Calculated properties

With harmonic transition-state theory on r2SCAN+rVV10//rev-vdW-DF2, we obtain for the surface reaction HCOOH_ads → CHOH_ads + O_ads on Ru(0001) with 5.9 × 10¹⁴ cm⁻² of preadsorbed O (surface cell area 1.02 nm²) (remark: the same calculation in rev-vdW-DF2 missed its lab check on clean surfaces' barriers; the barrier may be too high, as the path starts above the reactants' lowest state; any barrier to entering the layer is left out) a log10 γ (reaction probability per gas-phase collision with the surface, no blocking by the layer, 300 °C) of -5.1.
Calculations on the reaction Rh(EtCp)(cod)* → Rh(EtCp)* + cod* on Rh(211) precovered with 7.9 NH per nm² (1.78 nm² cell, cod: 1,5-cyclooctadiene) with harmonic transition-state theory on RPBE//rev-vdW-DF2 (remark: DFT didn't follow the whole path; may be too fast, as any rise to the separated fragments isn't counted) yield a log10 γ (reaction probability per gas-phase collision with the surface, no blocking by the layer, 300 °C) of -32.1.
With harmonic transition-state theory on optB88-vdW//rev-vdW-DF2, we obtain for the decomposition of *HCOOH to *HCO and *OH on (CH₃)₃CN-modified Mo(110) ((CH₃)₃CN coverage 1.7 nm⁻²) (surface cell area 1.75 nm²) (remark: the same calculation in rev-vdW-DF2 missed its lab check on clean surfaces' barriers; any barrier to entering the layer is left out) a log10 γ (reaction probability per gas-phase collision with the surface, no blocking by the layer, 300 °C) of 0.0.
Calculations on the Ir(211) surface step H₂O(a) → OH(a) + H(a) (1.6 MeCp/nm² preadsorbed) (surface cell area 1.82 nm²) with harmonic transition-state theory on r2SCAN+rVV10//rev-vdW-DF2 (remark: the same calculation in rev-vdW-DF2 missed its lab check on clean surfaces' barriers; any barrier to entering the layer is left out) yield a log10 γ (reaction probability per gas-phase collision with the surface, no blocking by the layer, 300 °C) of -0.4.